DFT results

compound  space group  system  theory  remark  ¹⁸³W isotropic hyperfine coupling constant [MHz]
ordered Hf0.5Zr0.5O2  Pc, monoclinic  Sr-W pair (Sr_Hf–W_Hf), polar orthorhombic phase, Hf and Zr in alternate (001) planes, charge +1, spin 1/2, about C1 symmetry, nucleus: W with 7 O at 1.77 to 2.30 Å, part of the defect, 3.77 Å from the atom with the most spin  PBEsol on HSE06 geometries  transition-metal guests' couplings missed their lab check; this charge is never the stable one; the PAW potential made test molecules' isotropic parts too large; the isotropic part lacks core polarization  -0.23